Simulation summary

We ran r2SCAN+rVV10 on F/Ag(100) with 18.1 F atoms nm⁻² adsorbed on the originally clean surface (1.33 nm² cell) (remark: a rebuilt layer, which a real surface needn't reach; from a provisional projection) and found that its mean ICOHP of the intact back bonds to Ag before the modification (surface Ag bonded to 3 F of the added atoms) is -0.59 eV and its mean ICOHP of the intact back bonds to Ag after the modification (surface Ag bonded to 3 F of the added atoms) is -0.61 eV.